- reactant complex (RC) for the addition reaction MoOCl3 + N2H4 → Mo(NH2NH)(OH)Cl3 in the gas phase, spin multiplicity 2: ωB97X-D3(BJ) entropy at 298 K and 1 bar relative to the separated reactants -182.9 J/(mol K), total Hirshfeld charge on the first reactant's atoms -0.27 e, net spin population on the first reactant's atoms 0.99
- post-reaction complex of the ligand exchange SiH2(OCH3)2 + AlH3 → SiH3OCH3 + AlH2(CH3O) in the gas phase, 2S+1 = 1: ωB97X-D3(BJ) entropy at 298 K and 1 bar relative to the separated reactants -157.9 J/(mol K), O-Al distance (additional bond between the two reactants) 1.86 Å, O-Al Mayer bond order (additional bond between the two reactants) 0.58, total Hirshfeld charge on the first reactant's atoms 0.03 e
- reactant complex of the gas-phase oxidative addition Rh(Me-amd)(CO)2 + N2H4 → Rh(Me-amd)(NH2)2(CO)2, singlet; Me-amd: N,N'-dimethylacetamidinate: ωB97X-D3(BJ) entropy at 298 K and 1 bar relative to the separated reactants -175.2 J/(mol K), total Hirshfeld charge on the first reactant's atoms -0.11 e
- precursor complex for the gas-phase RhCl3 + SiHCl → Rh(SiHCl2)Cl2 insertion, 2S+1 = 1: ωB97X-D3(BJ) (remark: a ground state's spin is unsure) entropy at 298 K and 1 bar relative to the separated reactants -168.5 J/(mol K)